Calculated properties

Q: What does hybrid DFT (HSE06) give for KCrP2Se3S4 in C2?
A: The calculated least direct gap is 2.72 eV.

Q: What does hybrid DFT (HSE06) give for Ho3ONSe2 in C2/m (remark: 4f levels left out)?
A: The calculated least direct gap is 2.99 eV.

Task: estimate the hybrid DFT (HSE06) result for LuSCl in Pmmn.
Answer: calculated least direct gap 3.86 eV and calculated band gap with spin-orbit coupling 3.82 eV

Task: estimate the r2SCAN+rVV10 result for CsScSnI6 in P312.
Answer: calculated least direct gap 2.29 eV and calculated band gap with spin-orbit coupling 2.11 eV

Q: What does hybrid DFT (HSE06) give for double perovskite LiSr2ReO6 in Fm-3m?
A: The calculated least direct gap is 3.15 eV, the calculated band gap with spin-orbit coupling is 3.05 eV and the calculated least direct gap with spin-orbit coupling is 3.13 eV.

Q: What does hybrid DFT (HSE06) give for Rb4SnO3 in Cc?
A: The calculated least direct gap is 2.75 eV, the calculated band gap with spin-orbit coupling is 2.69 eV and the calculated least direct gap with spin-orbit coupling is 2.75 eV.

Q: What does GW (G0W0@r2SCAN) give for Ba2Nb2O7 in Cmc21?
A: The calculated least direct gap is 5.02 eV, the quasiparticle weight at valence top is 0.75, the quasiparticle weight at conduction bottom is 0.79, the calculated band gap with spin-orbit coupling is 4.59 eV and the calculated least direct gap with spin-orbit coupling is 5.02 eV.

Q: What does hybrid DFT (HSE06) give for vaesite (NiS2)?
A: The calculated least direct gap is 2.49 eV.

Task: estimate the hybrid DFT (HSE06) result for YMo2SbO9 in C2/c.
Answer: calculated least direct gap 4.27 eV, calculated band gap with spin-orbit coupling 4.22 eV and calculated least direct gap with spin-orbit coupling 4.27 eV

Task: estimate the hybrid DFT (HSE06) result for C15H18ClNO in P21.
Answer: calculated least direct gap 5.25 eV and calculated band gap with spin-orbit coupling 5.25 eV

Task: estimate the GW (G0W0@r2SCAN) result for BaSi(PO4)2 in C2/m.
Answer: calculated least direct gap 8.89 eV, quasiparticle weight at valence top 0.82, quasiparticle weight at conduction bottom 0.88, calculated band gap with spin-orbit coupling 8.82 eV and calculated least direct gap with spin-orbit coupling 8.89 eV

Task: estimate the hybrid DFT (HSE06) result for LiMoBr6 in C2/m.
Answer: calculated least direct gap 1.18 eV

Q: What does hybrid DFT (HSE06) give for C18H32CdN6O6S2 in P-1?
A: The calculated least direct gap is 3.87 eV and the calculated band gap with spin-orbit coupling is 3.83 eV.

Q: What does hybrid DFT (HSE06) give for BeSb2F12 in P1?
A: The calculated least direct gap is 7.05 eV, the calculated band gap with spin-orbit coupling is 6.99 eV and the calculated least direct gap with spin-orbit coupling is 7.05 eV.

Task: estimate the DFT (r2SCAN) result for Sr2MgRhO6 in I4/m.
Answer: calculated least direct gap 0.29 eV

Q: What does DFT (r2SCAN) give for Ca3Ga2Si3O12 garnet?
A: The calculated least direct gap is 5.29 eV.